Task: estimate the r2SCAN+rVV10 result for Ba4GaSn3 (Pmm2).
Answer: ω_p (E ∥ a) 2.18 eV, b-axis plasma energy ħω_p 2.11 eV, Drude plasma frequency for E ∥ c 0.40 eV and ω_p (maximum over directions) 2.18 eV

Q: What does r2SCAN+rVV10 give for Sb1 Sn4 Te7 (P3̄m1)?
A: The ω_p (E ∥ a) is 2.73 eV, the b-axis plasma energy ħω_p is 2.73 eV, the Drude plasma frequency for E ∥ c is 2.08 eV and the ω_p (maximum over directions) is 2.73 eV.

Q: What does r2SCAN+rVV10 give for Li1 Se4 Ta2 (Pnnm)?
A: The ω_p (E ∥ a) is 3.05 eV, the b-axis plasma energy ħω_p is 1.30 eV, the Drude plasma frequency for E ∥ c is 2.88 eV and the ω_p (maximum over directions) is 3.05 eV.

Q: What does r2SCAN+rVV10 give for SmMnSi (P4/nmm)?
A: The ω_p (E ∥ a) is 2.42 eV, the b-axis plasma energy ħω_p is 2.42 eV, the Drude plasma frequency for E ∥ c is 1.65 eV, the ω_p (maximum over directions) is 2.42 eV and the majority-spin plasma frequency squared minus minority-spin plasma frequency squared is -0.1 eV².

Q: What does r2SCAN+rVV10 give for Ba2 Bi4 Cd3 (Cmce)?
A: The ω_p (E ∥ a) is 4.43 eV, the b-axis plasma energy ħω_p is 1.30 eV, the Drude plasma frequency for E ∥ c is 1.74 eV and the ω_p (maximum over directions) is 4.43 eV.

Task: estimate the r2SCAN+rVV10 result for Ge1 Li3 Mg1 (R3m).
Answer: ω_p (E ∥ a) 4.33 eV, b-axis plasma energy ħω_p 4.33 eV, Drude plasma frequency for E ∥ c 4.66 eV and ω_p (maximum over directions) 4.66 eV

Task: estimate the r2SCAN+rVV10 result for Na1 Se8 Sn4 (P3̄m1).
Answer: ω_p (E ∥ a) 2.92 eV, b-axis plasma energy ħω_p 2.92 eV, Drude plasma frequency for E ∥ c 0.59 eV and ω_p (maximum over directions) 2.92 eV

Task: estimate the r2SCAN+rVV10 result for InTa2Se4 (Imm2).
Answer: ω_p (E ∥ a) 2.42 eV, b-axis plasma energy ħω_p 0.46 eV, Drude plasma frequency for E ∥ c 2.81 eV and ω_p (maximum over directions) 2.81 eV

Task: estimate the r2SCAN+rVV10 result for Ga1 Li3 Mg4 (R3̄m).
Answer: ω_p (E ∥ a) 5.76 eV, b-axis plasma energy ħω_p 5.76 eV, Drude plasma frequency for E ∥ c 5.52 eV and ω_p (maximum over directions) 5.76 eV

Task: estimate the r2SCAN+rVV10 result for MgRh2 (P63/mmc).
Answer: ω_p (E ∥ a) 5.41 eV, b-axis plasma energy ħω_p 5.41 eV, Drude plasma frequency for E ∥ c 3.39 eV and ω_p (maximum over directions) 5.41 eV

Q: What does DFT-r2SCAN give for Li2Ca2Ta3O10 (I4/mmm)?
A: The ω_p (E ∥ a) is 3.09 eV, the b-axis plasma energy ħω_p is 3.09 eV and the Drude plasma frequency for E ∥ c is 0.19 eV.

Task: estimate the r2SCAN+rVV10 result for Hg1 Se1 Sn1 (Cmme).
Answer: ω_p (E ∥ a) 3.97 eV, b-axis plasma energy ħω_p 3.08 eV, Drude plasma frequency for E ∥ c 2.90 eV and ω_p (maximum over directions) 3.97 eV

Q: What does r2SCAN+rVV10 give for Sc5Ga2Bi2 (Cmce)?
A: The ω_p (E ∥ a) is 0.66 eV, the b-axis plasma energy ħω_p is 1.14 eV, the Drude plasma frequency for E ∥ c is 1.29 eV and the ω_p (maximum over directions) is 1.29 eV.

Task: estimate the r2SCAN+rVV10 result for Nb3 P2 (P4/m).
Answer: ω_p (E ∥ a) 2.94 eV, b-axis plasma energy ħω_p 2.94 eV, Drude plasma frequency for E ∥ c 2.52 eV and ω_p (maximum over directions) 2.94 eV

Task: estimate the r2SCAN+rVV10 result for Bi2 In2 Sn1 (C2/m).
Answer: ω_p (E ∥ a) 8.08 eV, b-axis plasma energy ħω_p 8.08 eV, Drude plasma frequency for E ∥ c 7.75 eV and ω_p (maximum over directions) 8.08 eV

Q: What does r2SCAN+rVV10 give for Ca1 Ge1 Pt3 (P4/nmm)?
A: The ω_p (E ∥ a) is 2.61 eV, the b-axis plasma energy ħω_p is 2.61 eV, the Drude plasma frequency for E ∥ c is 3.93 eV and the ω_p (maximum over directions) is 3.93 eV.

Task: estimate the r2SCAN+rVV10 result for Bi1 Se1 Y2 (R3̄m).
Answer: ω_p (E ∥ a) 4.06 eV, b-axis plasma energy ħω_p 4.06 eV, Drude plasma frequency for E ∥ c 3.65 eV and ω_p (maximum over directions) 4.06 eV

Q: What does r2SCAN+rVV10 give for Bi1 Pt1 Te1 (P2₁3)?
A: The ω_p (E ∥ a) is 3.90 eV, the b-axis plasma energy ħω_p is 3.90 eV, the Drude plasma frequency for E ∥ c is 3.90 eV and the ω_p (maximum over directions) is 3.90 eV.

Task: estimate the r2SCAN+rVV10 result for Rh1 Y1 (Cmcm).
Answer: ω_p (E ∥ a) 2.07 eV, b-axis plasma energy ħω_p 1.71 eV, Drude plasma frequency for E ∥ c 2.65 eV and ω_p (maximum over directions) 2.65 eV

Task: estimate the r2SCAN+rVV10 result for In3 Sc10 Te3 (P6̄2m).
Answer: ω_p (E ∥ a) 1.26 eV, b-axis plasma energy ħω_p 1.26 eV, Drude plasma frequency for E ∥ c 1.84 eV and ω_p (maximum over directions) 1.84 eV

Task: estimate the r2SCAN+rVV10 result for In5 Te6 (R3̄m).
Answer: ω_p (E ∥ a) 4.86 eV, b-axis plasma energy ħω_p 4.86 eV, Drude plasma frequency for E ∥ c 1.96 eV and ω_p (maximum over directions) 4.86 eV

Task: estimate the r2SCAN+rVV10 result for Ba2 Pd2 Sn1 (Immm).
Answer: ω_p (E ∥ a) 4.89 eV, b-axis plasma energy ħω_p 3.72 eV, Drude plasma frequency for E ∥ c 1.64 eV and ω_p (maximum over directions) 4.89 eV

Task: estimate the r2SCAN+rVV10 result for Li5 O16 Ti8 (P1).
Answer: ω_p (E ∥ a) 1.23 eV, b-axis plasma energy ħω_p 1.87 eV, Drude plasma frequency for E ∥ c 1.78 eV and ω_p (maximum over directions) 2.31 eV

Task: estimate the r2SCAN+rVV10 result for Sn4As3 (R-3m).
Answer: ω_p (E ∥ a) 5.59 eV, b-axis plasma energy ħω_p 5.59 eV, Drude plasma frequency for E ∥ c 3.86 eV and ω_p (maximum over directions) 5.59 eV